First-principles data

## amorphous HfO2 with 6.7 OH per nm², reaction SiMe3(NHSiMe3) → SiMe3* + NHSiMe3* (SiMe3(NHSiMe3) = hexamethyldisilazane), 1.19 nm² cell
optB88-vdW//r²SCAN+rVV10 results
remark: r2SCAN+rVV10 missed its lab check on barriers; one patch of a glass that a learned potential made
activation barrier (from the adsorbed state): 1.27 eV
transition-state energy (relative to the separated reactants): 0.06 eV

## Si(001)-(2×1):H surface with SB steps of the nonrebonded type, bare only at the reaction site, reaction Si2H6(g) → Si2H5* + H* (dissociative adsorption) at two neighbouring atoms of a step's edge (bare Si and bare Si), periodic surface cell, 4.73 nm²
r²SCAN+rVV10 results
remark: this method missed its lab check on barriers; a spin crossing wasn't calculated; its electronic state is in doubt
activation barrier (from the adsorbed state): 0.20 eV
transition-state energy (relative to the separated reactants): -0.18 eV
reverse barrier: 2.28 eV
overall barrier (largest rise from any state to a later one): 0.20 eV

## amorphous SiO₂ film surface with an areal OH density of 4.1/nm², reaction O-H* + Si3H8 → O-SiH(SiH3)2* + H2, simulation cell cross-section 1.45 nm²
rev-vdW-DF2//r²SCAN+rVV10 results
remark: r2SCAN+rVV10 missed its lab check on barriers; one patch of a glass that a learned potential made; the slab has a lower form
activation barrier (from the adsorbed state): 1.61 eV
transition-state energy (relative to the separated reactants): 0.97 eV

## amorphous Al₂O₃ film surface with an areal OH density of 7.2/nm², reaction SiH3Me → SiH2Me* + H* (SiH3Me = methylsilane), simulation cell cross-section 1.11 nm²
rev-vdW-DF2//r²SCAN+rVV10 results
remark: r2SCAN+rVV10 missed its lab check on barriers; includes a surface proton's move; one patch of a glass that a learned potential made; the slab has a lower form
activation barrier (from the adsorbed state): 0.99 eV

## bare TiN(100) slab, reaction Mo(MeCp)(CO)2(NO) → O* + C8H7MoNO2* (Mo(MeCp)(CO)2(NO) = dicarbonyl(methylcyclopentadienyl)(nitrosyl)molybdenum), simulation cell cross-section 1.16 nm²
optB88-vdW//r²SCAN+rVV10 results
remark: r2SCAN+rVV10 missed its lab check on barriers
activation barrier (from the adsorbed state): 0.47 eV
transition-state energy (relative to the separated reactants): -2.12 eV

## β-Si3N4(0001) with 6.0 OH and 6.0 NH per nm², reaction O-H* + HfCp(OMe)3 → O-Hf(OMe)3* + CpH (HfCp(OMe)3 = (cyclopentadienyl)trimethoxohafnium), 1.50 nm² cell
optB88-vdW//r²SCAN+rVV10 results
remark: r2SCAN+rVV10 missed its lab check on barriers; a higher saddle may lie on the way; the slab has a lower form
activation barrier (from the adsorbed state): 0.99 eV
transition-state energy (relative to the separated reactants): -0.35 eV

## amorphous Ta₂O₅ film surface with an areal OH density of 4.7/nm², reaction HfCp2Cl2 → HfC10H10Cl* + Cl* (HfCp2Cl2 = dichlorobis(cyclopentadienyl)hafnium), simulation cell cross-section 1.27 nm²
r²SCAN+rVV10 results
remark: this method missed its lab check on barriers; one patch of a glass that a learned potential made; the slab has a lower form
activation barrier (from the adsorbed state): 0.72 eV
transition-state energy (relative to the separated reactants): -0.75 eV

## bare Ru(0001), reaction NiCp2 → Ni(C5H5)* + C5H5* (NiCp2 = bis(cyclopentadienyl)nickel), 1.01 nm² cell
rev-vdW-DF2//r²SCAN+rVV10 results
remark: r2SCAN+rVV10 missed its lab check on barriers; a higher saddle may lie on the way; crowded by its periodic images; the adsorbed molecule has a nearly broken bond
activation barrier (from the adsorbed state): 0.32 eV